* MgNiAl9 (P63/mmc): r2SCAN σ_abs/V for a small spherical nanoparticle in water at λ = 400–700 nm 6.8 μm²/μm³, σ_abs/V for a small spherical nanoparticle in water at λ = 700–1350 nm 2.5 μm²/μm³
* CoSc2SnO6 (R3): r2SCAN+U Neel temperature 3.9 K, mean-field ordering temperature 5.0 K, Curie-Weiss temperature θCW -0.71 K, magnon bandwidth 1.1 meV, maximum magnon velocity 0.35 km/s, smallest spin wave velocity 0.28 km/s